Compound  Symmetry  Theory  ρ(300 K) [micro-ohm cm]
ZrTi2O  No. 65  DFT (PBEsol)  28.1
SrMg2 Laves phase  -  r2SCAN meta-GGA  22.7